Simulation summary

crystal; space group; system; theory; remark; result
MnCo2Si; P4/mmm; Sb substituting for Si, 1 in 8; r2SCAN; -; "N(E) within ~0.4 eV of EF 0.315 states/eV per atom; spin polarisation in the vicinity of the Fermi level 85.13 %; total spin moment ms of the cell 41 μ_B; maximum atom-resolved spin moment 3.265 μ_B"
NbWMo₂Si₈; I4/mmm; -; SCAN; -; N(E) within ~0.4 eV of EF 0.221 states/eV per atom
Zr₄VCN₄; P1; v_{N}× center (site 4 of 4), 30 atoms/cell; v2-sregTM; -; N(E) within ~0.4 eV of EF 0.423 states/eV per atom
potassium hexafluoroplatinate(V); R3̄m; -; HSE06; doubtful: the run may have ended in a false, metastable or unconverged electronic or spin state; N(E) within ~0.4 eV of EF 0.667 states/eV per atom
CaMn3V4O12; Im-3; -; LDA+U; -; "N(E) within ~0.4 eV of EF 0.269 states/eV per atom; spin polarisation in the vicinity of the Fermi level 100 %; maximum atom-resolved spin moment 4.011 μ_B"
Hf₃TaSe₈; P3̄m1; Taᵢ× center, 36 atoms/cell; r²SCAN+rVV10; -; N(E) within ~0.4 eV of EF 0.371 states/eV per atom
Ca2LaN2; R-3m; -; HISS; -; N(E) within ~0.4 eV of EF 0.133 states/eV per atom
ordered Zr₀.₈Ti₀.₂C; C2/m; -; r2SCAN; -; N(E) within ~0.4 eV of EF 0.144 states/eV per atom
NbMo2Pt4Al4; Cm; neutral Pt vacancy (next to 2 Al, 2 Mo, 2 Nb and 6 Pt), 33-atom cell; HSEsol; doubtful: the average over energy may be far from the value at the Fermi level itself, and can even change the other way; N(E) within ~0.4 eV of EF 0.412 states/eV per atom
Sr₂Ir₂GaGe; P4mm; -; HSE03; -; N(E) within ~0.4 eV of EF 0.433 states/eV per atom
V₇Ru; Im3̄m; -; HSE06; -; N(E) within ~0.4 eV of EF 1.030 states/eV per atom
ordered PtS₀.₅Se₁.₅; P3m1; V_{S}× center, 24 atoms/cell; optB88-vdW; -; N(E) within ~0.4 eV of EF 0.293 states/eV per atom
LiCa₂RuO₆; P2₁/c; -; PBEsol; -; "N(E) within ~0.4 eV of EF 0.455 states/eV per atom; spin polarisation in the vicinity of the Fermi level 34.53 %; maximum atom-resolved spin moment 0.475 μ_B"
TaNb₃SeS₁₁; Pm; -; MVS; -; N(E) within ~0.4 eV of EF 0.206 states/eV per atom
Hf₄ZrSe₅Te₅; P3m1; V_{Se}× center (site 3 of 5), 45 atoms/cell; optB86b-vdW; -; N(E) within ~0.4 eV of EF 0.342 states/eV per atom
AgCuZnGeTe₄; I4̄; Cd_{Ag} center, 20% Cd substitution; TASK; -; N(E) within ~0.4 eV of EF 0.165 states/eV per atom